Calculated properties

Calculations on rhombohedral Sc₄GeTe₃ [R3m] (spin-orbit: if heavy) with Ziman's formula (on r²SCAN's electron-phonon coupling, with PBEsol's spin-orbit correction) yield a (1/ρ)(dρ/dT) of the phonon-limited resistivity at 300 K in r2SCAN with any SOC correction of 0.361 % per K.
With r²SCAN, we obtain for tetragonal Hg₄BeS₅ [I4̄] an EPC constant λ at a p-type doping level of 0.1 holes/atom (r2SCAN) of 0.32, a logarithmic average frequency of the Eliashberg function α²F(ω) from r2SCAN with 0.1 doped holes per atom of 9.3 meV, a r2SCAN-based critical temperature for superconductivity in anisotropic theory under p-type doping of 0.1 holes per atom of 0.0 K and a SC transition temperature (r2SCAN, hole-doped, 0.1 h⁺/atom) of 0.0 K.
With r²SCAN, we obtain for the (010) surface plane of orthorhombic ThRhCd₂ [Cmcm] an electron work function of 3.45 eV.
With HSE06, we obtain for Zn4TeSe3 [P-43m] a theoretical energy band gap of 2.13 eV.
With r²SCAN, we obtain for orthorhombic Pr₂Ni₃Si₅ [Ibam] an electrical resistivity due to phonon scattering at 300 K in the direction of highest conductivity, calculated with r²SCAN of 19.76 μΩ·cm.
With r²SCAN+rVV10, we obtain for the (201) surface plane of monoclinic Na₂(O₂)Br [C2/c] a surface energy per unit area of 0.39 J m⁻².
Calculations on Y4Pd3Al16 [P4/mmm] with PBEsol yield a density of 4.41 g/cm³, an energy relative to the most stable decomposition products of 24 meV/atom and a DOS at the Fermi level of 0.21 per eV per atom.
Calculations on AuZn2 [I4/mmm] with r²SCAN yield a width of the hyperbolic energy window of 0.00 eV, a C* value in CIELAB colour space of 12, a L* value of 86, a colour coordinate a* of 11, a b* color value (+ yellow, − blue) of 4 and a smallest principal plasma frequency ħω_p of 8.45 eV.
With r²SCAN, we obtain for monoclinic Y₂IrGa [P2₁/m] a bulk resistivity at room temperature of 71.0 μΩ·cm.
With r²SCAN, we obtain for cubic WMo₃ [Pm3̄n] an enthalpy of formation of 0.10 eV per atom.
With r²SCAN+U, we obtain for monoclinic Cu₂Ge₃O₈ [C2/m] a bulk modulus of 166 GPa.
Calculations on Cs2NaHoCl6 [Fm-3m] with the Bethe-Salpeter equation (on r²SCAN's bands) yield an Eb^BSE (lowest singlet exciton) of 1.784 eV, an exciton singlet–triplet splitting of 207.6 meV, a first bright exciton's oscillator strength in its most strongly absorbed polarisation of 2.9 per nm³, a total oscillator strength of the first bright excitonic transition of 2.85 per nm³, a splitting between the lowest singlet and the first non-dark singlet of 387 meV and a first bright exciton energy above S1 of 387 meV.